Calculated properties

r2SCAN predicts that VNi<sub>6</sub>Ge<sub>6</sub> in P6/mmm (in the unit cell of HfNi<sub>6</sub>Ge<sub>6</sub>) has a transverse speed of sound in a polycrystal of 2.927 km/s and an elastic Debye temperature of 411.2 K.
r2SCAN gives InSbS<sub>3</sub>Se in P1 a transverse speed of sound in a polycrystal of 1.454 km/s and an elastic Debye temperature of 155.3 K.
PBEsol gives Mn2STe in I-42d (remark: not the ground state) a transverse speed of sound in a polycrystal of 1.645 km/s and an elastic Debye temperature of 188.1 K.
EAM (force field) predicts that ZrPtNi<sub>3</sub>Pd in Cc has a transverse speed of sound in a polycrystal of 2.218 km/s and an elastic Debye temperature of 310.2 K.
r2SCAN predicts that CrFe5Ga2 in I4/mmm (remark: doubtful: it relaxed to a cell whose proportions differ from the given one's by over 8%) has a transverse speed of sound in a polycrystal of 2.718 km/s and an elastic Debye temperature of 392.7 K.
r2SCAN predicts that Y<sub>6</sub>Fe<sub>4</sub>AgAu in I4/mmm (remark: doubtful: it relaxed to a cell whose proportions differ from the given one's by over 8%) has a transverse speed of sound in a polycrystal of 2.170 km/s and an elastic Debye temperature of 257.8 K.
r2SCAN predicts that Mn<sub>4</sub>ZrFe<sub>5</sub> in P4/mmm (under an applied pressure of 6 GPa) has a transverse speed of sound in a polycrystal of 2.997 km/s and an elastic Debye temperature of 414.9 K.
PBEsol predicts that Na<sub>2</sub>MgZrSeS<sub>3</sub> in Pm has a transverse speed of sound in a polycrystal of 3.005 km/s and an elastic Debye temperature of 362.7 K.
MACE-MPA-0+D3(BJ) (machine-learned potential) predicts that SrRuTeO<sub>6</sub> in P-31m has a transverse speed of sound in a polycrystal of 2.482 km/s and an elastic Debye temperature of 336.0 K.
MACE-MPA-0+D3(BJ) (machine-learned potential) gives Cd<sub>4</sub>AsSe<sub>2</sub>I in Aem2 a transverse speed of sound in a polycrystal of 1.305 km/s and an elastic Debye temperature of 139.6 K.
MACE-MPA-0 (machine-learned potential) predicts that TaNb<sub>2</sub>Mn<sub>3</sub> in I4/mmm (I4/mmm-ordered, unlike-pair fraction 67%) has a transverse speed of sound in a polycrystal of 3.051 km/s and an elastic Debye temperature of 418.7 K.
PBEsol gives ordered AgAlSe<sub>0.5</sub>S<sub>1.5</sub> in C2 a transverse speed of sound in a polycrystal of 2.141 km/s and an elastic Debye temperature of 258.7 K.
SevenNet-0 (machine-learned potential) gives Ag<sub>2</sub>InSbSe<sub>4</sub> in Cmme a transverse speed of sound in a polycrystal of 1.525 km/s and an elastic Debye temperature of 177.8 K.
PBEsol gives ordered Hf<sub>0.5</sub>Zr<sub>0.5</sub>TiVRu in P-4m2 (remark: not the ground state) a transverse speed of sound in a polycrystal of 2.705 km/s and an elastic Debye temperature of 359.0 K.
PET-OMAD-S (machine-learned potential) predicts that ordered NaSbSe<sub>0.5</sub>S<sub>1.5</sub> in C2/m has a transverse speed of sound in a polycrystal of 2.374 km/s and an elastic Debye temperature of 274.8 K.
MACE-MPA-0 (machine-learned potential) predicts that YSc<sub>2</sub>In<sub>2</sub>N<sub>5</sub> in C2/c has a transverse speed of sound in a polycrystal of 4.163 km/s and an elastic Debye temperature of 587.8 K.